Computed values

Formula; Symmetry; Functional; Relative mass taken up as H2 in the first step [%]
Zr6ZnSn; Pm-3, No. 200; r2SCAN; 0.51